Calculations on MgCuO3 (0001) [#148] (9.1 Å thin film) with PBE yield an electron affinity χ of 7.28 eV.
Calculations on neutral aluminum on the zirconium site (8-fold site) in Zr4Al3 [#65] (Al-rich environment, 28 atoms per supercell) with PBE yield an E_f of -0.08 eV.
With PBEsol, we obtain for a sheet of Si3As2P an ionization potential (IP) of 5.39 eV.
With rSCAN, we obtain for Be3Y2As4 [#187] (remark: doubtful) a density of states N(E) averaged over approximately E_F ± 0.4 eV of 0.192 states/eV per atom.